Task: estimate the DD-r2SCAN result for Ge on Ga's site next to a vacancy of Ga in wurtzite GaN in P63mc (in its lowest form at each charge) (remark: not checked against measurements).
Answer: lowest principal elastic dipole moment at charge -2 and EF = Ev (positive sign: defect expands the lattice) 0.9 eV, elastic dipole tensor, middle principal component, q = -2, EF at VBM, positive if the defect expands the lattice 1.4 eV and maximum eigenvalue of the elastic dipole tensor Pij for q = -2 and EF = E_VBM (positive = expansive) 5.4 eV

Task: estimate the DFT (r2SCAN) result for a carbon dopant on a nitrogen site paired with a phosphorus dopant on a silicon site in β-Si3N4 (in its lowest form at each charge) (remark: the pair may not be bound; not checked against measurements).
Answer: lowest principal elastic dipole moment at charge -2 and EF = Ev (positive sign: defect expands the lattice) 4.5 eV, elastic dipole tensor, middle principal component, q = -2, EF at VBM, positive if the defect expands the lattice 5.3 eV and maximum eigenvalue of the elastic dipole tensor Pij for q = -2 and EF = E_VBM (positive = expansive) 18.5 eV

Q: What does hybrid DFT (HSE06) give for a vacancy of Zr in HfZrO4 in Pc (an ordered alloy, in its lowest form at each charge) (remark: not checked against measurements)?
A: The lowest principal elastic dipole moment at charge -2 and EF = Ev (positive sign: defect expands the lattice) is -3.0 eV, the elastic dipole tensor, middle principal component, q = -2, EF at VBM, positive if the defect expands the lattice is 8.9 eV and the maximum eigenvalue of the elastic dipole tensor Pij for q = -2 and EF = E_VBM (positive = expansive) is 18.8 eV.

Q: What does DD-r2SCAN give for interstitial hydrogen paired with interstitial nitrogen in monoclinic HfO2 (in its lowest form at each charge) (remark: not checked against measurements)?
A: The P_min (q = 0), lowest principal value of the elastic dipole tensor Pij (P > 0 for expansion) is -0.1 eV, the intermediate principal elastic dipole component, charge 0 (sign convention: positive = expansive) is 4.7 eV and the largest eigenvalue of the defect force-dipole tensor at charge 0 (positive when the defect expands the lattice) is 11.0 eV.

Task: estimate the hybrid DFT (HSE06) result for a gallium dopant on an aluminum site paired with a vacant nitrogen site in 2H-AlN (in its lowest form at each charge) (remark: not checked against measurements).
Answer: P_min (q = 0), lowest principal value of the elastic dipole tensor Pij (P > 0 for expansion) -2.0 eV, intermediate principal elastic dipole component, charge 0 (sign convention: positive = expansive) -0.3 eV and largest eigenvalue of the defect force-dipole tensor at charge 0 (positive when the defect expands the lattice) 5.9 eV

Task: estimate the hybrid DFT (HSE06) result for interstitial iridium in c-Si (in its lowest form at each charge).
Answer: P_min (q = 0), lowest principal value of the elastic dipole tensor Pij (P > 0 for expansion) 5.1 eV, intermediate principal elastic dipole component, charge 0 (sign convention: positive = expansive) 6.2 eV and largest eigenvalue of the defect force-dipole tensor at charge 0 (positive when the defect expands the lattice) 10.2 eV

Task: estimate the hybrid DFT (HSE06) result for Ti on La's site in hexagonal La2O3 in P-3m1 (in its lowest form at each charge) (remark: the supercell may bias an open shell's anisotropy; not checked against measurements).
Answer: P_min (q = 0), lowest principal value of the elastic dipole tensor Pij (P > 0 for expansion) -7.1 eV, intermediate principal elastic dipole component, charge 0 (sign convention: positive = expansive) -6.3 eV and largest eigenvalue of the defect force-dipole tensor at charge 0 (positive when the defect expands the lattice) 0.4 eV

Task: estimate the DD-r2SCAN result for interstitial fluorine paired with interstitial hydrogen in α-quartz SiO2 (in its lowest form at each charge) (remark: the pair may not be bound; not checked against measurements).
Answer: lowest principal elastic dipole moment at charge -2 and EF = Ev (positive sign: defect expands the lattice) 1.1 eV, elastic dipole tensor, middle principal component, q = -2, EF at VBM, positive if the defect expands the lattice 3.1 eV and maximum eigenvalue of the elastic dipole tensor Pij for q = -2 and EF = E_VBM (positive = expansive) 13.3 eV

Q: What does DD-r2SCAN give for an arsenic dopant on a silicon site paired with a vacant carbon site in 4H-SiC (in its lowest form at each charge) (remark: not checked against measurements)?
A: The lowest principal elastic dipole moment at charge -1 and EF = Ev (positive sign: defect expands the lattice) is -16.6 eV, the elastic dipole tensor, middle principal component, q = -1, EF at VBM, positive if the defect expands the lattice is 8.4 eV and the maximum eigenvalue of the elastic dipole tensor Pij for q = -1 and EF = E_VBM (positive = expansive) is 13.9 eV.

Task: estimate the DD-r2SCAN result for N on P's site next to interstitial H in zinc-blende GaP in F-43m (in its lowest form at each charge) (remark: not checked against measurements).
Answer: lowest principal elastic dipole moment at charge +1 and EF = Ev (positive sign: defect expands the lattice) -6.4 eV, elastic dipole tensor, middle principal component, q = +1, EF at VBM, positive if the defect expands the lattice -6.4 eV and maximum eigenvalue of the elastic dipole tensor Pij for q = +1 and EF = E_VBM (positive = expansive) 4.7 eV

Q: What does DFT (r2SCAN) give for Li on Zn's site next to interstitial H in InGaZnO4 in P2/m (with its cations ordered, in its lowest form at each charge) (remark: not checked against measurements)?
A: The P_min (q = 0), lowest principal value of the elastic dipole tensor Pij (P > 0 for expansion) is -3.5 eV, the intermediate principal elastic dipole component, charge 0 (sign convention: positive = expansive) is -0.7 eV and the largest eigenvalue of the defect force-dipole tensor at charge 0 (positive when the defect expands the lattice) is 3.1 eV.

Q: What does DD-r2SCAN give for interstitial copper in α-Al2O3 (in its lowest form at each charge) (remark: the supercell may bias an open shell's anisotropy; not checked against measurements)?
A: The lowest principal elastic dipole moment at charge +3 and EF = Ev (positive sign: defect expands the lattice) is 8.4 eV, the elastic dipole tensor, middle principal component, q = +3, EF at VBM, positive if the defect expands the lattice is 8.4 eV and the maximum eigenvalue of the elastic dipole tensor Pij for q = +3 and EF = E_VBM (positive = expansive) is 50.8 eV.

Q: What does DFT (r2SCAN) give for a silicon-on-hafnium antisite in tetragonal HfSiO4 in I41/amd (in its lowest form at each charge) (remark: not checked against measurements)?
A: The P_min (q = 0), lowest principal value of the elastic dipole tensor Pij (P > 0 for expansion) is -24.4 eV, the intermediate principal elastic dipole component, charge 0 (sign convention: positive = expansive) is -19.8 eV and the largest eigenvalue of the defect force-dipole tensor at charge 0 (positive when the defect expands the lattice) is -2.0 eV.

Q: What does DFT (r2SCAN) give for interstitial helium in β-Ga2O3 (in the lowest form on its migration path) (remark: not checked against measurements)?
A: The P_min (q = 0), lowest principal value of the elastic dipole tensor Pij (P > 0 for expansion) is 2.3 eV, the intermediate principal elastic dipole component, charge 0 (sign convention: positive = expansive) is 5.9 eV and the largest eigenvalue of the defect force-dipole tensor at charge 0 (positive when the defect expands the lattice) is 7.6 eV.

Task: estimate the hybrid DFT (HSE06) result for aluminum on a lattice site paired with oxygen on a lattice site in cubic C in Fd-3m (in its lowest form at each charge).
Answer: lowest principal elastic dipole moment at charge +1 and EF = Ev (positive sign: defect expands the lattice) 23.2 eV, elastic dipole tensor, middle principal component, q = +1, EF at VBM, positive if the defect expands the lattice 34.6 eV and maximum eigenvalue of the elastic dipole tensor Pij for q = +1 and EF = E_VBM (positive = expansive) 34.6 eV

Task: estimate the hybrid DFT (HSE06) result for a fluorine dopant on an oxygen site paired with a vacant oxygen site in monoclinic ZrO2 in P21/c (in the lowest form on its migration path) (remark: the pair may not be bound; a rival form or path lies close; not checked against measurements).
Answer: lowest principal elastic dipole moment at charge +3 and EF = Ev (positive sign: defect expands the lattice) -7.5 eV, elastic dipole tensor, middle principal component, q = +3, EF at VBM, positive if the defect expands the lattice 5.5 eV and maximum eigenvalue of the elastic dipole tensor Pij for q = +3 and EF = E_VBM (positive = expansive) 8.4 eV

Q: What does hybrid DFT (HSE06) give for interstitial F in diamond-cubic Ge in Fd-3m (in its lowest form at each charge)?
A: The lowest principal elastic dipole moment at charge +1 and EF = Ev (positive sign: defect expands the lattice) is 4.5 eV, the elastic dipole tensor, middle principal component, q = +1, EF at VBM, positive if the defect expands the lattice is 4.6 eV and the maximum eigenvalue of the elastic dipole tensor Pij for q = +1 and EF = E_VBM (positive = expansive) is 16.0 eV.

Q: What does DD-r2SCAN give for a rhenium dopant on an indium site in bixbyite In2O3 in Ia-3 (in its lowest form at each charge) (remark: the supercell may bias an open shell's anisotropy; not checked against measurements)?
A: The lowest principal elastic dipole moment at charge +2 and EF = Ev (positive sign: defect expands the lattice) is -3.9 eV, the elastic dipole tensor, middle principal component, q = +2, EF at VBM, positive if the defect expands the lattice is -3.2 eV and the maximum eigenvalue of the elastic dipole tensor Pij for q = +2 and EF = E_VBM (positive = expansive) is -3.2 eV.